3C-SiC (F-43m, #216), substitutional Cu on the Si site (CuSi), 3C polytype, charge -1, spin 1, about C3v symmetry, nucleus: Si with 4 C at 1.82 to 1.90 Å, 3.03 Å from the atom with the most spin, mean of 3 alike by PBEsol on HSE06 geometries (remark: the isotropic part lacks core polarization) → A_iso(²⁹Si) -4.44 MHz, anisotropic HF interaction constant b for ²⁹Si (defined by A∥ = a + 2b) -0.73 MHz